Simulation summary

Si(001)-(2×1):H surface with SB steps of the rebonded type, bare only at the reaction site, reaction Br* + H* → HBr(g) (recombinative desorption) at two neighbouring rebonded atoms at a step's foot (Ge-Br and Ge-H), 4.73 nm² cell by r2SCAN+rVV10 (remark: a state with two lone dangling bonds may have a lower, spin-polarized form) → ZPE contribution to the reaction energy, taken to the separated products -0.07 eV